Calculated properties

Task: estimate the r²SCAN result for a free-standing 0.39 nm thick (001) film of W2N (I41/amd) (6 atomic layers, both faces W-terminated and cut 0.14 Å above the next N layer, 300 K, current along the more conductive in-plane <100> axis) (remark: not checked against measurements).
Answer: ballistic conductance per unit width at E − E_F = -0.2 eV 3.54 G₀/nm, ballistic conductance per unit width at E − E_F = -0.1 eV 3.44 G₀/nm, ballistic conductance per unit width at E − E_F = +0.1 eV 5.23 G₀/nm and ballistic conductance per unit width at E − E_F = +0.2 eV 5.80 G₀/nm

Q: What does PBE0-D3(BJ) on r2SCAN+rVV10 geometries give for the reaction Si-Si + H2S → Si-SH + H-Si of one molecule with one Si-Si bond in hydrogenated amorphous silicon carbide (SiC:H) with 42% H (modelled as Si40C44H60) (at one 2.39 Å bond picked for a low product, with the attacked Si bonded to 2 C and 2 Si, and the leaving Si to 1 H, 2 C and 1 Si at angles of 98°, 116° and 116° to the bond) (remark: the glass is a bond-switching model)?
A: The calculated electronic gap of the cell at k = 0 before the gas molecule enters is 4.35 eV, the calculated band gap E_g of the simulation cell (Γ point, pre-reactive complex) is 4.31 eV, the calculated transition-state band gap at Γ is 4.05 eV and the calculated product-state energy gap of the cell at the Gamma point is 4.36 eV.

Task: estimate the ωB97M-V/C-PCM//B3LYP-D4 result for the aqueous oxidation of the Si-Si bond of SiF-Si across the dimer of a nine-atom cage cut from Si(100) and capped with H (a cluster model of silicon) by HO2⁻ (3 further explicit waters, etchant at 1 mol/L, multistep oxidation) (remark: this method missed its lab check; the change with temperature is unreliable; rough, as its top isn't a saddle).
Answer: log10 of the Eyring rate constant per bond (s⁻¹) at 80 °C and 1 M etchant 6.6

Task: estimate the B3LYP-D4/C-PCM result for the first transition state for Al–As bond cleavage in Al(OH)₂(H₂O)-AsH₂ (AlAs cluster model) by H₃PO₄ in water (3 further explicit waters, etchant at 1 mol/L, a path on which the metal first binds the new group; at this point: Al-O forms).
Answer: r(Al–As_leaving) 2.438 Å, imaginary-mode frequency ν_i (magnitude) 72 1/cm, aluminum–oxygen separation along the forming bond 2.674 Å and angle between the forming bond and the leaving-group bond 82 deg

Q: What does DD-r2SCAN give for a Mn–Sn defect pair (Mn_Ga–Sn_Ga) in α-gallium nitride (M_tot = 3 μ_B at q = +2, M_tot = 4 μ_B at q = +1) (remark: the pair isn't bound at some charges; such values missed their lab check)?
A: The luminescence band width at 0 K for capture of an electron by the defect with charge +2 is 0.49 eV.

Q: What does r2SCAN molecular dynamics give for one impact of a neutral 5 eV Cl atom on (2×1)-reconstructed silicon (100) surface with one chlorine atom bonded to each dimer atom (normal incidence, impact parameter 1.91 Å to Si (1.2 Å below the top) and 0.14 Å to another Si (2.5 Å below the top), slab at 0 K, depths below the host's highest atom, negative above it) (remark: one trajectory, not a mean)?
A: The total kinetic energy of the slab atoms after 1.3 fs is 0.00 eV, the total kinetic energy of the slab atoms after 13 fs is 0.01 eV, the total kinetic energy of the slab atoms after 24.9 fs is 0.01 eV, the total kinetic energy of the slab atoms after 37.2 fs is 0.04 eV, the total kinetic energy of the slab atoms after 50 fs is 0.20 eV and the total kinetic energy of the slab atoms after 62.9 fs is 0.44 eV.

Task: estimate the LDA result for Lu-doped polar orthorhombic ZrO₂ (Pca2₁) with Lu on 6.25% of cation sites and charge-compensating vacancies on 1.56% of O sites (Zr₃₀Lu₂O₆₃ SQS (one configuration), (001) film strained biaxially by 0%, collective polarization reversal with role reversal of polar and spacer layers) (remark: the same calculation in r2SCAN+rVV10 missed its lab check; real films switch at far lower fields).
Answer: intrinsic coercive field from the maximum slope of the switching path, forward 7.3 MV/cm and E_c (intrinsic, max. path slope, backward) 6.0 MV/cm

Task: estimate the r²SCAN result for a Mg–Ga defect pair (Mg_Ga–Gaᵢ) in β-gallium(III) oxide (defect charge 0, Ga site with CN = 6, host d(Ga–O) = 1.94–2.08 Å).
Answer: Ga Bader charge (one atom, 1.3 Å from the defect center) 1.21 e, O Bader charge (one atom, 1.6 Å from the defect center) -1.34 e, O Bader charge (one atom, 1.7 Å from the defect center) -1.33 e, O Bader charge (one atom, 2.0 Å from the defect center) -1.33 e, avg. Bader charge (3 O sites, 2.7 Å from defect center) -1.36 e and Ga Bader charge (one atom, 2.8 Å from the defect center) 1.41 e

Q: What does PBE0-D3(BJ)//ωB97X-D3(BJ) give for the gas-phase abstraction reaction between Sn(N(CH₃)₂)4 and CH₃ producing Sn(CH₃NCH₂)(N(CH₃)₂)3 plus CH₄ (remark: the same calculation in ωB97M-V missed its lab check on activation energies)?
A: The enthalpy of the doublet transition state relative to the separated reactants at 298 K is 13.3 kJ mol⁻¹.

Task: estimate the RPBE-D3//r2SCAN+rVV10 result for bare m-HfO₂(001) with adsorbed H₂O₂ (coverage 0.95 per nm², reacted: split into O2H (on Hf) and H (on O), 1 O-H bond opened) (remark: the surface is metastable, as it has a lower form; other products may be lower).
Answer: energy of reactive adsorption from the gas phase, negative for exothermic adsorption -2.45 eV

Q: What does HSE give for a Na–vacancy defect pair (Na_Ca–V_F) in calcium fluoride (Fm3̄m) (lowest-energy structure taken separately for each charge) (remark: the supercell may bias an open shell's anisotropy; not checked against measurements)?
A: The (0/-1) charge transition level above the VBM at -1.5% hydrostatic volume change is 8.326 eV, the (0/-1) charge transition level above the VBM at +1.5% hydrostatic volume change is 8.235 eV, the charge transition level ε(0/-1) relative to the VBM at -2% biaxial strain in the (001) plane, most favorable defect orientation is 8.314 eV, the charge transition level ε(0/-1) relative to the VBM at +2% biaxial strain in the (001) plane, most favorable defect orientation is 8.086 eV, the defect level E(0/-1) − E_v in the most stable orientation, uniaxially stressed along [110] to -1% strain is 8.288 eV and the defect level E(0/-1) − E_v in the most stable orientation, uniaxially stressed along [110] to +1% strain is 8.256 eV.

Task: estimate the r2SCAN+rVV10 result for the band of the antisymmetric Mo-O stretch of O bonded to three Mo and Si (the higher in wavenumber of 2 such; one mode per cell) at the reacting site after the step SiMe3(NMe2) → SiMe3* + NMe2* on Mo(110), with half a layer of O in threefold hollows (2×1) (1.1 nm² cell) (remark: such values missed their lab check in r2SCAN+rVV10; the product may have lower forms).
Answer: ω_harm 443 1/cm and harmonic frequency of the deuterated isotopologue (D replacing H) 429 1/cm